ωB97M-V//ωB97X-D3(BJ) run on the gas-phase dissociative electron attachment e⁻ + V(NtBu)Cl3 → VCl3 + NtBu⁻ (remark: not checked against measurements; the double hybrid and the other functionals disagree) finished: thermodynamic energy threshold E_thr at 0 K = 3.17 eV
transition-state theory on PBEsol with r²SCAN+rVV10's prefactor run on a single Co adatom on Cu(111) with Ga in a quarter of its top layer (remark: not checked against measurements; the added element's arrangement is assumed; only a scale, as the barrier is under 3 kT) finished: rate constant k_hop(25 °C) per path, easiest direction = 2.4e+11 s⁻¹, rate constant k_hop(100 °C) per path, easiest direction = 3.7e+11 s⁻¹, rate constant k_hop(250 °C) per path, easiest direction = 6.1e+11 s⁻¹, rate constant k_hop(400 °C) per path, easiest direction = 7.9e+11 s⁻¹